First-principles data

Sn2Cd6Se5Te3 in Pm / rVV10 / average Cd-site bond length (3 nearest neighbors): 2.928 Å
monoclinic PbCdSe2 in Cm / r2SCAN+rVV10 / average Cd-site bond length (3 nearest neighbors): 2.687 Å